Computed values

- gaseous InMe2(SMe), name: (methanethiolato)dimethylindium: ωB97M-V//ωB97X-D3(BJ) change in cation energy upon geometry optimization from the neutral structure -0.52 eV
- gaseous AsCl2(OtBu), name: (tert-butoxy)dichloroarsine: ωB97M-V//ωB97X-D3(BJ) (remark: the ion is at best metastable) change in cation energy upon geometry optimization from the neutral structure -0.70 eV
- gaseous NCl2Br, name: bromodichloroamine: ωB97M-V//ωB97X-D3(BJ) change in cation energy upon geometry optimization from the neutral structure -0.80 eV, change in the anion's energy on relaxing from the neutral's geometry (the anion is much stretched) -1.27 eV
- gaseous AlMe(NHtBu), name: (tert-butylamido)(methyl)aluminium: ωB97M-V//ωB97X-D3(BJ) change in cation energy upon geometry optimization from the neutral structure -1.20 eV, ΔE for anion relaxation from the neutral equilibrium structure -0.31 eV
- gaseous RuI(CO)2, name: dicarbonyliodoruthenium: ωB97M-V//ωB97X-D3(BJ) change in cation energy upon geometry optimization from the neutral structure -0.55 eV, ΔE for anion relaxation from the neutral equilibrium structure -0.18 eV
- gaseous ZnPh2, name: diphenylzinc: ωB97M-V//ωB97X-D3(BJ) change in cation energy upon geometry optimization from the neutral structure -0.26 eV
- gaseous AlClBr2, name: dibromochloroaluminium: ωB97M-V//ωB97X-D3(BJ) change in cation energy upon geometry optimization from the neutral structure -0.56 eV, ΔE for anion relaxation from the neutral equilibrium structure -1.18 eV
- gaseous S(NH2)2, name: diamidosulfur: ωB97M-V//ωB97X-D3(BJ) change in cation energy upon geometry optimization from the neutral structure -1.07 eV
- gaseous GaCl2(OH), name: dichloro(hydroxo)gallium: ωB97M-V//ωB97X-D3(BJ) change in cation energy upon geometry optimization from the neutral structure -0.78 eV, ΔE for anion relaxation from the neutral equilibrium structure -1.30 eV
- gaseous GeMe3(OSiMe3), name: trimethyl(trimethylsiloxy)germane: ωB97M-V//ωB97X-D3(BJ) change in cation energy upon geometry optimization from the neutral structure -0.64 eV
- gaseous PO2F, name: fluorodioxophosphorus: ωB97M-V//ωB97X-D3(BJ) change in cation energy upon geometry optimization from the neutral structure -0.36 eV, ΔE for anion relaxation from the neutral equilibrium structure -1.27 eV
- gaseous TiF4(py), name: tetrafluoro(pyridine)titanium: ωB97M-V//ωB97X-D3(BJ) cation ΔE_relax (neutral geometry → loosely bound fragments) -0.61 eV, anion ΔE_relax (neutral geometry → loosely bound fragments) -0.75 eV
- gaseous W(NtBu)2(NMe2)2, name: bis(tert-butylimido)bis(dimethylamido)tungsten (BTBMW): ωB97M-V//ωB97X-D3(BJ) change in cation energy upon geometry optimization from the neutral structure -0.10 eV
- gaseous SiCl(NH2)3, name: triaminochlorosilane: ωB97M-V//ωB97X-D3(BJ) change in cation energy upon geometry optimization from the neutral structure -0.56 eV
- gaseous CF3CH2CHF2, name: 1,1,1,3,3-pentafluoropropane: ωB97M-V//ωB97X-D3(BJ) (remark: the ion is at best metastable) change in cation energy upon geometry optimization from the neutral structure -0.86 eV
- gaseous GaMeI2, name: diiodo(methyl)gallium: ωB97M-V//ωB97X-D3(BJ) change in cation energy upon geometry optimization from the neutral structure -0.57 eV, ΔE for anion relaxation from the neutral equilibrium structure -1.35 eV
- gaseous BCl(OtBu), name: (tert-butoxo)chloroboron: ωB97M-V//ωB97X-D3(BJ) change in cation energy upon geometry optimization from the neutral structure -1.82 eV, anion ΔE_relax (neutral geometry → loosely bound fragments) -1.00 eV
- gaseous Hnacnac, name: N,N'-dimethyl-2,4-pentanediimine (enamine): ωB97M-V//ωB97X-D3(BJ) change in cation energy upon geometry optimization from the neutral structure -0.16 eV
- gaseous SO2Cl, name: chlorodioxosulfur: ωB97M-V//ωB97X-D3(BJ) change in cation energy upon geometry optimization from the neutral structure -1.19 eV, ΔE for anion relaxation from the neutral equilibrium structure -0.96 eV
- gaseous RhCp(NH3), name: ammine(cyclopentadienyl)rhodium: ωB97M-V//ωB97X-D3(BJ) change in cation energy upon geometry optimization from the neutral structure -0.31 eV
- gaseous pyridine: ωB97M-V//ωB97X-D3(BJ) change in cation energy upon geometry optimization from the neutral structure -0.49 eV
- gaseous XeF3, name: xenon trifluoride: ωB97M-V//ωB97X-D3(BJ) (remark: spin-contaminated) change in cation energy upon geometry optimization from the neutral structure -1.67 eV
- gaseous Co(SiCl3)(CO), name: carbonyl(trichlorosilyl)cobalt: ωB97M-V//ωB97X-D3(BJ) (remark: spin-contaminated) energy of the rearranged cation relative to the cation at the neutral geometry -1.57 eV, ΔE for anion relaxation from the neutral equilibrium structure -0.44 eV
- gaseous ZrCpCl, name: chloro(cyclopentadienyl)zirconium: ωB97M-V//ωB97X-D3(BJ) change in cation energy upon geometry optimization from the neutral structure -0.04 eV
- gaseous MgEt(OH), name: ethyl(hydroxo)magnesium: ωB97M-V//ωB97X-D3(BJ) change in cation energy upon geometry optimization from the neutral structure -0.70 eV
- gaseous RhCp(CO)(SMe2), name: carbonyl(cyclopentadienyl)(dimethyl sulfide)rhodium: ωB97M-V//ωB97X-D3(BJ) change in cation energy upon geometry optimization from the neutral structure -0.35 eV
- gaseous ZnMe(CF3), name: methyl(trifluoromethyl)zinc: ωB97M-V//ωB97X-D3(BJ) change in cation energy upon geometry optimization from the neutral structure -0.72 eV
- gaseous TiCl4(NCMe), name: (acetonitrile)tetrachlorotitanium: ωB97M-V//ωB97X-D3(BJ) change in cation energy upon geometry optimization from the neutral structure -1.08 eV, anion ΔE_relax (neutral geometry → loosely bound fragments) -1.00 eV
- gaseous MoO2ClBr, name: bromochlorodioxomolybdenum: ωB97M-V//ωB97X-D3(BJ) change in cation energy upon geometry optimization from the neutral structure -0.31 eV, ΔE for anion relaxation from the neutral equilibrium structure -0.61 eV
- gaseous CoCl2(NH2), name: amidodichlorocobalt: ωB97M-V//ωB97X-D3(BJ) change in cation energy upon geometry optimization from the neutral structure -0.26 eV, ΔE for anion relaxation from the neutral equilibrium structure -0.28 eV
- gaseous BCl2(OtBu), name: (tert-butoxy)dichloroborane: ωB97M-V//ωB97X-D3(BJ) change in cation energy upon geometry optimization from the neutral structure -0.74 eV
- gaseous SnH2(OMe)2, name: dihydridodimethoxotin: ωB97M-V//ωB97X-D3(BJ) change in cation energy upon geometry optimization from the neutral structure -0.77 eV